crystal & system & method & remark & binding energy before reaction (negative if bound) [eV] & energy of the separated products relative to the separated reactants [eV] & energy of the separated products relative to the separated reactants, at the best site found [eV] & reaction energy from separated reactants to adsorbed products, before desorption [eV] & desorption energy E_des (gaseous product) [eV] \\
\hline
α-cristobalite SiO2(101) with 4.9 Q3 silanols (single Si-OH) per nm² & reaction O-WCl4* + H2O2 → O-WCl3(OOH)* + HCl (co-reactant's ligand exchange; following O-H* + WCl5 → O-WCl4* + HCl; the grafted W is bonded to one O and one OH of the surface), A = 1.63 nm² per surface cell & r²SCAN+rVV10 & not checked against measurements & -1.27 & -0.07 & -0.37 & -0.32 & 0.25 \\